First-principles data

At the transition-state theory on r2SCAN+rVV10 level, the reaction Ru(EtCp)2 → Ru(EtCp)* + EtCp* (Ru(EtCp)2 = bis(ethylcyclopentadienyl)ruthenium) on bare (10-10) face of ruthenium (0.92 nm² cell, gas at 10 Pa) (remark: this method missed its lab check on sticking probabilities; a higher saddle may lie on the way; crowded by its periodic images; its electronic state is in doubt; r2SCAN+rVV10's magnetism here may be an artefact; the adsorbed molecule has a nearly broken bond; the product can fall back, so it assumes a further step that takes 1 s; the saddle may be that of another motion; with estimated vibrations) shows a log10 of net reaction events per site per second at 150 °C, disregarding competing reactions of 2.7, a log10 of net reaction events per site per second at 250 °C, disregarding competing reactions of 2.2, a log10 of net reaction events per site per second at 350 °C, disregarding competing reactions of 1.9 and a log10 of net reaction events per site per second at 450 °C, disregarding competing reactions of 1.6.
According to transition-state theory on HSE06-D3(BJ)//r2SCAN+rVV10, the reaction MoO2Br* + H2 → MoHO2* + HBr on amorphous WO3 with 4.1 OH/nm² (native-oxide model for W) after O-H* + MoO2Br2 → O-MoO2Br* + HBr (1.46 nm² cell, gas at 10 Pa) (remark: not checked against measurements; one patch of a glass that a learned potential made) has a log10 of net reaction events per site per second at 150 °C, disregarding competing reactions of -8.5, a log10 of net reaction events per site per second at 250 °C, disregarding competing reactions of -6.1, a log10 of net reaction events per site per second at 350 °C, disregarding competing reactions of -4.6 and a log10 of net reaction events per site per second at 450 °C, disregarding competing reactions of -3.6.
At the transition-state theory on rev-vdW-DF2//r2SCAN+rVV10 level, the reaction [C6H6N]* + Ru(tmm)(CO)3 → [C6H6N]Ru(tmm)(CO)2* + CO (Ru(tmm)(CO)3 = tricarbonyl(trimethylenemethane)ruthenium) at a full inhibitor layer of aniline (bound by aniline + OH* → C6H6N* + H2O; 2.7 per nm²), less one molecule per cell, on native oxide of molybdenum, modeled as amorphous MoO3 with 4.1 OH per nm² (1.46 nm² cell, gas at 10 Pa) (remark: not checked against measurements; a structure isn't fully relaxed; from a constrained structure, not a true saddle; one patch of a glass that a learned potential made; with estimated vibrations) shows a log10 of net reaction events per site per second at 150 °C, disregarding competing reactions of -20.1, a log10 of net reaction events per site per second at 250 °C, disregarding competing reactions of -16.3 and a log10 of net reaction events per site per second at 350 °C, disregarding competing reactions of -13.8.
At the transition-state theory on rev-vdW-DF2//r2SCAN+rVV10 level, the reaction Hf(NEtMe)4 → HfC12H32N4(H)* (in which the surface's O-H bond parts, with what it took from the surface in brackets; Hf(NEtMe)4 = tetrakis(ethylmethylamido)hafnium) at a full inhibitor layer of acetylacetone (enol) (bound by Hacac + OH* → C5H7O2* + H2O; 3.3 per nm²), less one molecule per cell, on amorphous HfO2 with 6.7×10¹⁴ OH/cm² (1.19 nm² cell, gas at 10 Pa) (remark: not checked against measurements; a product has no bond to the surface, and might desorb; crowded by its periodic images; one patch of a glass that a learned potential made; the product can fall back, so it assumes a further step that takes 1 s; with estimated vibrations) shows a log10 of net reaction events per site per second at 150 °C, disregarding competing reactions of -23.4, a log10 of net reaction events per site per second at 250 °C, disregarding competing reactions of -22.5 and a log10 of net reaction events per site per second at 350 °C, disregarding competing reactions of -21.8.
At the transition-state theory on r2SCAN+rVV10 level, the reaction N-H* + Ru(EtCp)2 → N-Ru(EtCp)* + EtCpH (Ru(EtCp)2 = bis(ethylcyclopentadienyl)ruthenium) at a full inhibitor layer of phenol (bound by phenol → C6H5O* + H*; 1.7 per nm²), less one molecule per cell, on a-Si3N4 with an areal density of 4.3 per nm² for NH2 and 4.3 per nm² for NH (1.16 nm² cell, gas at 10 Pa) (remark: not checked against measurements; an unconfirmed saddle; its edge-sharing tetrahedra may be unusually reactive; one patch of a glass that a learned potential made; the slab has a lower form; with estimated vibrations) shows a log10 of net reaction events per site per second at 150 °C, disregarding competing reactions of -21.3, a log10 of net reaction events per site per second at 250 °C, disregarding competing reactions of -16.4 and a log10 of net reaction events per site per second at 350 °C, disregarding competing reactions of -13.2.
At the transition-state theory on optB88-vdW//r2SCAN+rVV10 level, the reaction Ru(tmm)(CO)3 → RuC6H6O2* + CO* (Ru(tmm)(CO)3 = tricarbonyl(trimethylenemethane)ruthenium) at a full inhibitor layer of aniline (bound by aniline → C6H6N* + ½ H2; 3.9 per nm²) on 0.50 ML O/Mo(110) in the (2×1) phase (3-fold hollow sites) (1.82 nm² cell, gas at 10 Pa) (remark: not checked against measurements; a higher saddle may lie on the way; from a constrained structure, not a true saddle; the inhibitors move aside, over an unknown barrier; the product can fall back, so it assumes a further step that takes 1 s; with estimated vibrations) shows a log10 of net reaction events per site per second at 150 °C, disregarding competing reactions of -34.8, a log10 of net reaction events per site per second at 250 °C, disregarding competing reactions of -31.1 and a log10 of net reaction events per site per second at 350 °C, disregarding competing reactions of -28.5.
At the transition-state theory on rev-vdW-DF2//r2SCAN+rVV10 level, the reaction HfCp(NMe2)3 → C11H22HfN3* + H* (by C-H scission; HfCp(NMe2)3 = (cyclopentadienyl)tris(dimethylamido)hafnium) at a full inhibitor layer of butyltrihydroxysilane (bound by Si(nBu)(OH)3 → SiC4H11O3* + ½ H2; 5.4 per nm²) on bare (111) face of copper (1.48 nm² cell, gas at 10 Pa) (remark: not checked against measurements; a surface atom is drawn up, over an unknown barrier; from a constrained structure, not a true saddle; the final products' energy is unknown; the reference layer relaxed to a lower form; with estimated vibrations) shows a log10 of net reaction events per site per second at 150 °C, disregarding competing reactions of -41.5, a log10 of net reaction events per site per second at 250 °C, disregarding competing reactions of -34.1 and a log10 of net reaction events per site per second at 350 °C, disregarding competing reactions of -29.0.
According to transition-state theory on r2SCAN+rVV10, the reaction O-[C4H11Si]* + MoO2Cl2 → O-MoOCl2(O[C4H11Si])* at a full inhibitor layer of butylsilane (bound by SiH3(nBu) + H* → SiC4H11* + H2; 2.7 per nm²), less one molecule per cell, on amorphous Al2O3 with 7.2 OH per nm² (1.11 nm² cell, gas at 10 Pa) (remark: not checked against measurements; an unconfirmed saddle; one patch of a glass that a learned potential made; the product can fall back, so it assumes a further step that takes 1 s; the slab has a lower form; the top may be a constrained point on the way into the layer; with estimated vibrations) has a log10 of net reaction events per site per second at 250 °C, disregarding competing reactions of -3.9, a log10 of net reaction events per site per second at 400 °C, disregarding competing reactions of -6.2 and a log10 of net reaction events per site per second at 550 °C, disregarding competing reactions of -7.7.